First-principles data

clean Ru(0001) vs. amorphous SiO2 with 4.1 OH/nm², initial uptake of (tert-butylimido)tris(dimethylamido)tantalum with no inhibitor, precursor at 10 Pa by transition-state theory on optB88-vdW//r2SCAN+rVV10 (no better than guessing on published processes) (remark: r2SCAN+rVV10 missed its lab check on sticking probabilities; first steps on ideal surfaces, not a film's selectivity; one patch of a glass that a learned potential made; the slab has a lower form; this approach missed its lab check on selectivity; uptake on Ru(0001) may be too high) => log10 of the uptake rate on Ru(0001) over that on SiO2 (150 °C) 0.0, log10 of the uptake rate on Ru(0001) over that on SiO2 (250 °C) 0.0, log10 of the uptake rate on Ru(0001) over that on SiO2 (350 °C) 0.0